a single Co adatom on one layer of pseudomorphic Au on Ru(0001) was studied in transition-state theory on RPBE with r²SCAN+rVV10's prefactor (remark: not checked against measurements; the added element's arrangement is assumed; only a scale, as the barrier is under 3 kT), where its hopping rate per path in the easiest direction at 250 °C equals 2e+11 s⁻¹ and its hopping rate per path in the easiest direction at 400 °C equals 3.5e+11 s⁻¹.